Simulation summary

interstitial O in amorphous In-Ga-Zn oxide (In:Ga:Zn = 5:1:6), at a site where it rests at charge 0 as a peroxide ion, with O bonded to Zn at 2.04 Å, In at 2.22 Å, and O bonded to In at 2.36 Å, In at 2.44 Å, In at 2.47 Å, Fermi level at the conduction band minimum, against ½O2 | HSE06 (remark: a learned potential made the glass; not checked against measurements, and a related check on crystals missed; a single hole may be bound too weakly; one site in one model; includes a lasting rearrangement of the glass) | formation energy of the defect in the -1 charge state 0.54 eV
OH adsorbed on Rh(111) already carrying 9.9 O adatoms per square nanometre, supercell area of 1.01 nm² | optB88-vdW//rev-vdW-DF2 (remark: the same calculation in rev-vdW-DF2 missed its lab check on clean surfaces; the layer rearranges into a higher form than its reference, and a lower one may exist; the search may have missed a lower arrangement of the layer) | reaction energy of formation from gaseous H₂O and gaseous H₂ 0.81 eV | coverage-induced change in adsorption energy from the clean surface (positive if weaker) 0.86 eV